Simulation summary

At the PBEsol+D3(BJ) level, Cs2BaCd2Te4 (C2/m) (remark: doubtful: it includes the strain energy of another functional's geometry) shows a formation energy of -0.98 eV per atom. According to GGA-PBEsol, orthorhombic Cs2Mg2Zn6As5P (No. 42) has a formation energy of -0.38 eV per atom. At the r²SCAN level, orthorhombic FePtCu (No. 44) shows a net magnetic moment of 1.18 μB per atom. At the r2SCAN-L level, orthorhombic Ir2Te3 (No. 60) shows a calculated band gap of 0.00 eV. At the r2SCAN+SOC level, orthorhombic Sc6Ru5 (No. 71) shows a formation energy of -0.52 eV per atom. At the SevenNet-0 (machine-learned potential) level, hexagonal Ni5Si (No. 189) shows an elastic constant C44 of 41.04 GPa, a Poisson's ratio (Hill average) of 0.391, a longitudinal speed of sound in a polycrystal of 5.545 km/s, a transverse speed of sound in a polycrystal of 2.348 km/s and an elastic Debye temperature of 358.3 K. According to r2SCAN+D3(BJ), a nanosheet of monoclinic Sn4PtS8Se2 (No. 8) (1L nanosheet) has a cleavage energy of 0.29 J/m². According to PET-MAD-S 1.6 (machine-learned potential), neutral interstitial Cu (Cu_i) in monoclinic Au5Ag2Cu (No. 12) (32-atom host supercell, chemical potentials taken from the elemental phases) has a formation energy of 1.64 eV. According to r2SCAN+SOC, neutral interstitial Ca (Ca_i) in tetragonal Ca2AgGa3Al4 (No. 115) (30-atom host supercell, chemical potentials taken from the elemental phases) (remark: doubtful: it includes the strain energy of another functional's geometry) has a formation energy of 2.91 eV. According to HISS, tetragonal Ta3W2 (No. 139) has a density of states within about 0.4 eV of the Fermi level of 0.742 states/eV per atom. According to rVV10, a (11-20)-oriented hexagonal CaMg6Y2 surface (No. 191) (13.5 Å slab) has a work function of 3.78 eV. According to r²SCAN, tetragonal Nb2VAu2 (No. 139) has a volume of 16.8 Å³ per atom.